a threefold-coordinated N with a dangling bond (bonded to three Al) near the Al2O3/Al0.25Ga0.75N(0001) interface (1.1 Å into the Al0.25Ga0.75N from interface 2, the N face, (000-1), of Al0.25Ga0.75N against Al2O3, total charge +1, reaction: among the atoms of N-H + H on an anion, a step that breaks N-H, Al-O and O-H and forms N-H and O-H) was studied in r2SCAN + transition-state theory with a kT/h prefactor (remark: one path at one site in one model; a more direct path may be much lower; not checked against measurements), where its log10 of the zero-point-corrected forward rate per second (at 125 °C) equals -10.6, its log10 of the zero-point-corrected forward rate per second (at 400 °C) equals -0.8, its log10 of the zero-point-corrected reverse rate per second (at 125 °C) equals 1.1 and its log10 of the zero-point-corrected reverse rate per second (at 400 °C) equals 6.2.
Within ωB97X-D3(BJ), the entrance-channel complex for gas-phase formation of Nb(SiBrCl2)Br4 from NbBr5 and SiCl2 by insertion (total electron spin 0) is found to have a Nb-Br distance (bond that the reaction breaks) of 2.48 Å, a Nb-Br Mayer bond order (bond that the reaction breaks) of 1.13, a Nb-Si distance (bond that the reaction forms) of 2.66 Å, a Nb-Si Mayer bond order (bond that the reaction forms) of 0.69, a Si-Br distance (bond that the reaction forms) of 3.29 Å and a Si-Br Mayer bond order (bond that the reaction forms) of 0.03.